DFT results

* Al3 N4 Sc1 (P3m1, no. 156), at the lattice parameters of GaAl$_{3}$N$_{4}$: PBEsol mean distance to the nearest neighbour 1.882 Å, mean distance from the Sc site to its 4 nearest neighbours 2.000 Å
* C3 Nb2 Ta1 (P$\bar{3}$m1, no. 164), at the lattice parameters of Hf$_{2}$TaC$_{3}$: PBEsol mean distance to the nearest neighbour 2.264 Å, mean distance from the Nb site to its 6 nearest neighbours 2.280 Å
* B1 SrS, (111) plane strained biaxially by +4.5%, remaining dimensions unchanged: PBEsol mean distance to the nearest neighbour 3.074 Å, shortest distance from S to its first shell of neighbours 3.074 Å, longest distance from S to its first shell of neighbours 3.074 Å
* Os1 Si1 (P2$_{1}$3, no. 198), at the lattice parameters of CoSi: PBEsol mean distance to the nearest neighbour 2.283 Å, mean distance from the Os site to its 13 nearest neighbours 2.510 Å